PF3 adsorbed on Al/Rh-terminated RhAl(110) precovered with 4.0 Al(CH3) per nm², 1.01 nm² cell by rev-vdW-DF2 → d(P_ads–Rh_surf), shortest 2.16 angstrom, longest F-P bond length in the adsorbate 1.60 angstrom